compound  symmetry  system  theory  remark  result
cadmium mercury zinc sulfide Cd₂HgZn₃S₆  Pm  neutral Hg on the Cd site (Hg_Cd) (site 2 of 2), vs. pure elements, 24 atoms/cell  r2SCAN+rVV10+SOC  doubtful: it includes the strain energy of another functional's geometry  E_f 1.10 eV
intermetallic Ca₂LaAg₂Al₇  R-3m  -  r2SCAN-L  doubtful: it includes the strain energy of another functional's geometry  enthalpy of formation -0.38 eV/atom
intermetallic Pt₃RhAl₄  Im-3m  -  SCAN  -  density of states N(E) averaged over approximately EF ± 0.4 eV 0.428 states/eV per atom
Ag₂CdSnS₂Se₂  P1  -  PBEsol  -  enthalpy of formation -0.29 eV/atom
vanadium thallium fluoride VTlF₂  R-3m  -  HSE06  -  net magnetization 0.75 μB per atom
intermetallic Ru₃Ni  P-6m2  -  HSE06  -  density of states N(E) averaged over approximately EF ± 0.2 eV 0.598 states/eV per atom; average vF 6.203 10⁵ m/s
Mg2Y3Ag  P4/mmm  neutral Mg vacancy, 24-atom cell  r2SCAN  -  density of states N(E) averaged over approximately EF ± 0.4 eV 0.939 states/eV per atom
silver cadmium aluminum sulfide AgCd₂AlS₄  I-42m  -  LDA  -  hole effective mass (harmonic mean over directions) 0.600 m_0; isotropic shear modulus μ (Hill approximation) 19.05 GPa; VRH-averaged elastic modulus E 52.65 GPa; stiffness matrix element C11 91.58 GPa; stiffness matrix element C12 67.92 GPa; stiffness matrix element C13 66.61 GPa